Simulation summary

RhIrLa₂Mg₄(010) surface (Amm2, #38), 10.4 Å film by HSE06 (remark: doubtful: it includes the strain energy of another functional's geometry) -> surface energy 0.93 J/m²
MgZn2S3 (Cmc21), (100) surface, 5.8 Å film by HSE06 -> surface energy 0.44 J/m²
AlRh₅(010) surface (Cmmm, #65), 11.4 Å film by r2SCAN+SOC (remark: doubtful: it includes the strain energy of another functional's geometry) -> surface energy 2.39 J/m²
tetragonal Na₃SbS₄(100) surface (P4̄2₁c, #114), 10.6 Å film by r2SCAN+D3(BJ)-ATM -> surface energy 0.38 J/m²
Pb2HgS3 (C2/m), (100) surface, 12.0 Å film by HISS+SOC (remark: doubtful: it includes the strain energy of another functional's geometry) -> surface energy 0.19 J/m²
SnTe₂(101̄1) surface (P3̄m1, #164), 9.3 Å film by GGA-PBEsol -> surface energy 0.49 J/m²
Cu₄Ru₂La₃(001) surface (C2/m, #12), 8.0 Å film by MACE-MPA-0 (machine-learned potential) -> surface energy 0.91 J/m²
SnCd₃K₂P₄(010) surface (Cm, #8), 6.4 Å film by r²SCAN -> surface energy 0.55 J/m²
Al₄Co₃(101̄1) surface (R3̄m, #166), 10.2 Å film by r²SCAN -> surface energy 2.08 J/m²
Ag₃PdLa₄(110) surface (P4/mmm, #123), 13.2 Å film by r²SCAN -> surface energy 0.79 J/m²
Zr₃Sc₂C₄(110) surface (C2/m, #12), 12.5 Å film by vdW-DF2 (remark: doubtful: it includes the strain energy of another functional's geometry) -> surface energy 2.59 J/m²
AlGa₂N₂P(100) surface (Imm2, #44), 6.8 Å film by r2SCAN+SOC (remark: doubtful: it includes the strain energy of another functional's geometry) -> surface energy 1.07 J/m²
La4Zn3Ga (R-3m), (11-20) surface, 7.8 Å film by GGA-PBEsol (remark: doubtful: the cell's symmetry or starting geometry may have kept it from a lower structure) -> surface energy 0.90 J/m²
In₂ScN₃(010) surface (Immm, #71), 7.0 Å film by SCAN+rVV10 (remark: doubtful: it includes the strain energy of another functional's geometry) -> surface energy 1.18 J/m²
InGa3P3Sb (P3m1), (11-20) surface, 6.0 Å film by HISS+SOC (remark: doubtful: it includes the strain energy of another functional's geometry) -> surface energy 0.66 J/m²
Cu₂GeS₃(100) surface (Imm2, #44), 5.6 Å film by r²SCAN -> surface energy 0.46 J/m²
GaRhSr(101) surface (P4/nmm, #129), 11.2 Å film by GGA-PBEsol -> surface energy 1.07 J/m²
ZnAgAu₂(110) surface (P4/mmm, #123), 8.3 Å film by HSE06 (remark: doubtful: it includes the strain energy of another functional's geometry) -> surface energy 0.91 J/m²
Cr₂W₃(110) surface (P4/mmm, #123), 8.6 Å film by HSE06 (remark: doubtful: it includes the strain energy of another functional's geometry) -> surface energy 3.83 J/m²
Al₆Cu₂AgNi(112̄0) surface (P3m1, #156), 4.1 Å film by LDA (remark: doubtful: it includes the strain energy of another functional's geometry) -> surface energy 1.48 J/m²
K2SrZn2S4 (C2/m), (010) surface, 4.0 Å film by HSE06 -> surface energy 0.33 J/m²
LiNa₂PSe₄(100) surface (I4̄, #82), 3.6 Å film by PBEsol+D3(BJ) (remark: doubtful: it includes the strain energy of another functional's geometry) -> surface energy 0.45 J/m²
Au2SnBi (Pmmn), (001) surface, 7.8 Å film by WC -> surface energy 0.64 J/m²
full-Heusler SnNi₂Zr(110) surface, 6.6 Å film by SevenNet-l3i5 (machine-learned potential) -> surface energy 1.27 J/m²
Au₂RhSc(100) surface (I4/mmm, #139), 7.8 Å film by SevenNet-0 (machine-learned potential) -> surface energy 1.20 J/m²
Mg3WO6 (P21/c), (001) surface, 11.3 Å film by PET-OMat-S+D3(BJ) (machine-learned potential) -> surface energy 1.56 J/m²
InAuZr(110) surface (F4̄3m, #216), 6.8 Å film by GGA-PBEsol -> surface energy 1.78 J/m²
Pt₂IrMo₃(100) surface (P2/m, #10), 9.7 Å film by MACE-MPA-0 (machine-learned potential) -> surface energy 2.35 J/m²
Ag4Cu3Al (R3m), (11-20) surface, 4.2 Å film by EAM (force field) -> surface energy 1.30 J/m²
BeK₄P₂(112̄0) surface (R3̄m, #166), 8.3 Å film by WC (remark: doubtful: it includes the strain energy of another functional's geometry) -> surface energy 0.44 J/m²
Sn₆GaIn₈(0001) surface (R3̄, #148), 12.7 Å film by r²SCAN (remark: doubtful: it includes the strain energy of another functional's geometry) -> surface energy 0.30 J/m²
InTi₅(010) surface (Amm2, #38), 8.8 Å film by LDA (remark: doubtful: it includes the strain energy of another functional's geometry) -> surface energy 1.92 J/m²